Simulation summary

Task: estimate the PET-MAD-S 1.6 (machine-learned potential) result for Ti2BN [Cmcm].
Answer: energy of formation -1.49 eV per atom

Task: estimate the PET-MAD-S 1.6 (machine-learned potential) result for PdAg₈ [I4/mmm].
Answer: energy of formation -0.03 eV per atom

Task: estimate the rev-vdW-DF2 result for a two-dimensional structure of HfTaTi₂Se₈ [C2/m] (1L).
Answer: energy of formation -1.02 eV per atom

Task: estimate the r2SCAN result for Ge₂Sb₂Se₅ [P3̄m1] (remark: doubtful: it includes the strain energy of another functional's geometry).
Answer: energy of formation -0.21 eV per atom

Task: estimate the PET-MAD-S 1.6 (machine-learned potential) result for LaYBi [P4/nmm].
Answer: energy of formation -0.86 eV per atom

Task: estimate the AM05 result for BaO₂ [Pnma] (remark: doubtful: it includes the strain energy of another functional's geometry).
Answer: energy of formation -1.81 eV per atom
As measured, BaO2 (I4/mmm) has a formation enthalpy of -634.3 kJ/mol (single crystal, 298 K).

Task: estimate the LDA result for NiCu3Al3 [R3m] (remark: doubtful: it includes the strain energy of another functional's geometry).
Answer: energy of formation -0.19 eV per atom

Task: estimate the LDA result for TaMoW₂Se₈ [Pmm2] (remark: doubtful: it includes the strain energy of another functional's geometry).
Answer: energy of formation -0.68 eV per atom

Q: What does PBEsol give for Pd3Al [P4/mbm]?
A: The energy of formation is -0.65 eV per atom.

Task: estimate the LDA result for HfSn₂S₃Se₃ [R3] (remark: doubtful: it includes the strain energy of another functional's geometry).
Answer: energy of formation -0.71 eV per atom

Task: estimate the PET-OMat-S (machine-learned potential) result for KHI2 [I4/mcm].
Answer: energy of formation -0.85 eV per atom

Q: What does r2SCAN+D3(BJ)-ATM give for BiNbO₄ [C2/c]?
A: The energy of formation is -2.31 eV per atom.

Task: estimate the SG4 result for Ba₄GeTeI₂ [P2/m].
Answer: energy of formation -1.38 eV per atom

Task: estimate the PET-OMat-S (machine-learned potential) result for PtNiGe2 [P21/m].
Answer: energy of formation -0.38 eV per atom

Q: What does TM give for LaScTiIr₂ [I4̄m2] (remark: doubtful: it includes the strain energy of another functional's geometry)?
A: The energy of formation is -0.63 eV per atom.

Task: estimate the PBEsol result for Ba₂HfO₄ [I4/mmm].
Answer: energy of formation -3.25 eV per atom

Task: estimate the MACE-MPA-0 (machine-learned potential) result for Ca₃YHf₂As₆ [C2/m].
Answer: energy of formation -1.18 eV per atom

Task: estimate the PET-OMat-S (machine-learned potential) result for Ru₂Co₃Al₅ [P4/mmm].
Answer: energy of formation -0.61 eV per atom

Task: estimate the PBEsol result for Nb₃As₂P [Imm2].
Answer: energy of formation -0.87 eV per atom

Q: What does r2SCAN give for V₂AgGa [P2₁/m]?
A: The energy of formation is -0.01 eV per atom.

Q: What does PBEsol give for RaSb₂O₆ [P3̄1m]?
A: The energy of formation is -1.91 eV per atom.

Task: estimate the PBEsol result for Ba₂Ag [I4/mmm].
Answer: energy of formation -0.16 eV per atom

Q: What does r2SCAN give for Sc2IrNi2Pt [C2/m]?
A: The energy of formation is -0.80 eV per atom.

Task: estimate the r2SCAN result for In₂Al₃P₅ [R3m].
Answer: energy of formation -0.56 eV per atom

Task: estimate the r2SCAN result for Y₂Cu₃Al₂ [C2/m].
Answer: energy of formation -0.37 eV per atom

Task: estimate the AM05 result for kusachiite (Bi₂CuO₄) (remark: not the ground state; doubtful: it includes the strain energy of another functional's geometry).
Answer: energy of formation -0.98 eV per atom

Task: estimate the r2SCAN result for RbK2Bi [P-6m2].
Answer: energy of formation -0.50 eV per atom

Task: estimate the BEEF-vdW result for Zr2TiPt2Ni [P21/m] (remark: doubtful: it includes the strain energy of another functional's geometry).
Answer: energy of formation -0.76 eV per atom

Task: estimate the PET-OMAD-S (machine-learned potential) result for Cu₄Zn₂TiGeS₈ [Pm].
Answer: energy of formation -0.63 eV per atom

Task: estimate the r2SCAN result for TaCo [Cmcm].
Answer: energy of formation -0.08 eV per atom

Task: estimate the PET-MAD-S 1.6 (machine-learned potential) result for Pb₂HgSnTe₂Se₂ [P2/m].
Answer: energy of formation -0.40 eV per atom

Q: What does BEEF-vdW give for a two-dimensional structure of Zr₃TaS₈ [R3̄m] (1L) (remark: doubtful: it includes the strain energy of another functional's geometry)?
A: The energy of formation is -1.40 eV per atom.